orthorhombic tridymite (SiO2) (space group C2221), (110) surface, 4.4 Å film / BKS (force field) / γ_surf 1.39 J m⁻²; vs lab value: SiO2 (amorphous): mean surface energy = 0.26 J/m² (siloxane (Si-O-Si) surface)
zinc-blende aluminum phosphide (1 1 0), slab thickness = 5.8 Å / RPBE+D3 / γ_surf 1.12 J m⁻²
tetragonal LaVO4 (space group I41/amd), (100) surface, 11.3 Å film / WC / γ_surf 0.48 J m⁻²
hafnium titanium silicide (HfTiSi4) (space group Amm2), (0 1 0) facet, slab thickness = 3.6 Å / LDA (remark: doubtful: it includes the strain energy of another functional's geometry) / γ_surf 2.38 J m⁻²
corundum-type In2O3 (space group R-3c), (0001) surface, 4.9 Å film / PET-MAD-S 1.6 (machine-learned potential) / γ_surf 1.43 J m⁻²
MoPt2 intermetallic (space group Immm), (0 1 0) facet, slab thickness = 7.9 Å / PBE (remark: doubtful: it includes the strain energy of another functional's geometry) / γ_surf 2.78 J m⁻²
gallium aluminum phosphide (Ga4AlP5) (space group R3m), (11-20) facet, slab thickness = 7.7 Å / PET-MAD-S 1.6+D3(BJ) (machine-learned potential) / γ_surf 1.06 J m⁻²
ZrTiNbN3 (space group Imm2), (010) surface, 6.6 Å film / rev-vdW-DF2 (remark: doubtful: it includes the strain energy of another functional's geometry) / γ_surf 1.65 J m⁻²
TaGeSi (0 1 0) (space group Fdd2), slab thickness = 8.7 Å / PET-OMat-S (machine-learned potential) / γ_surf 1.69 J m⁻²
CuBi intermetallic (space group P6_3/mmc), (10-10) facet, slab thickness = 15.0 Å / PBEsol / γ_surf 0.61 J m⁻²
iridium silver silicide (IrAgSi2) (space group Pmn2_1), (1 0 0) facet, slab thickness = 5.4 Å / PET-OMAD-S (machine-learned potential) / γ_surf 1.54 J m⁻²
Co (space group Fm-3m), (110) surface, 4.9 Å film / PBE (remark: doubtful: it includes the strain energy of another functional's geometry) / γ_surf 3.34 J m⁻²; vs lab value: Co (Fm-3m): mean surface energy = 1.95 J/m² (solid-vapour, near melting point)